titanium diboride (TiB2) in P6/mmm, Re impurity, rich limits set by the pure elements or spontaneous vacancies, ignoring other compounds | optB86b-vdW on r2SCAN geometries (remark: the same calculation in r2SCAN missed its lab check; may not be converged with the cell's size; this route is in doubt) | equilibrium activation energy for diffusion by the Ti vacancy mechanism, relative to its most stable site (Ti-rich limit): 11.41 eV | activation energy for Ti-vacancy-mediated diffusion at equilibrium under B-rich conditions, referenced to the most stable site: 8.12 eV